First-principles data

Task: estimate the HSE06 result for Al substituting for Zn (site 2 of 4) in Hg2Zn4S3Se3 (P1) (1 in 8) (remark: doubtful: it includes the strain energy of another functional's geometry).
Answer: ΔE_sub 0.82 eV

Task: estimate the MACE-MPA-0+D3(BJ) (machine-learned potential) result for a Cd atom occupying a Ge lattice site in GeS2 (No. 137) (1 of 8 replaced).
Answer: ΔE_sub 1.53 eV

Q: What does optB88-vdW give for a Mg atom occupying a Li lattice site in InLiO7P2 (No. 4) (1 of 6 replaced) (remark: doubtful: it includes the strain energy of another functional's geometry)?
A: The ΔE_sub is 0.92 eV.

Task: estimate the MS-PBEl result for a Bi atom occupying a Mo lattice site in IrMo3 (No. 223) (1 of 24 replaced) (remark: doubtful: it includes the strain energy of another functional's geometry).
Answer: ΔE_sub 2.58 eV

Q: What does r2SCAN+rVV10 give for Sb substituting for Hf in HfV2O7 (Pa-3) (1 in 4)?
A: The ΔE_sub is 7.84 eV.

Task: estimate the GGA-PBEsol result for an In atom occupying a Pb lattice site in CuHf5Pb3 (No. 193) (1 of 12 replaced).
Answer: ΔE_sub -0.10 eV

Task: estimate the SevenNet-0 (machine-learned potential) result for a Zn atom occupying an Ag lattice site in Ag2F7K3 (No. 68) (1 of 4 replaced).
Answer: ΔE_sub -3.51 eV

Q: What does PET-OMat-S (machine-learned potential) give for a Ca atom occupying an In lattice site in GaInO4Zn (No. 160) (1 of 4 replaced)?
A: The ΔE_sub is -1.48 eV.

Task: estimate the r²SCAN result for a Ta atom occupying a Pd lattice site in PdSe2 (No. 205) (1 of 8 replaced) (remark: doubtful).
Answer: ΔE_sub -0.47 eV

Task: estimate the GGA-PBEsol result for Pt substituting for Pd in NbPdSi (Pnma) (1 in 8).
Answer: ΔE_sub -0.36 eV

Task: estimate the PET-OMat-S (machine-learned potential) result for a Cu atom occupying a Ni lattice site in MgNi2Sb2Ti (No. 122) (1 of 8 replaced).
Answer: ΔE_sub 0.99 eV

Q: What does optB88-vdW give for a Pd atom occupying an Au lattice site (site 1 of 2) in AuIn2 (No. 157) (1 of 9 replaced) (remark: doubtful: it includes the strain energy of another functional's geometry)?
A: The ΔE_sub is -0.59 eV.

Q: What does PET-OMAD-S (machine-learned potential) give for an In atom occupying a Cd lattice site (site 1 of 5) in Cd5Se6Zn (No. 1) (1 of 10 replaced)?
A: The ΔE_sub is 0.48 eV.

Task: estimate the GGA-PBEsol result for an As atom occupying a Ta lattice site in PdTa (No. 129) (1 of 16 replaced).
Answer: ΔE_sub 0.34 eV

Q: What does PET-OMat-S (machine-learned potential) give for an Y atom occupying a Gd lattice site in cubic Laves phase GdNi2 (1 of 8 replaced)?
A: The ΔE_sub is -0.08 eV.

Q: What does PET-MAD-S 1.6 (machine-learned potential) give for Ca substituting for Mg in BaMgPdZn (R3m) (1 in 8)?
A: The ΔE_sub is 0.34 eV.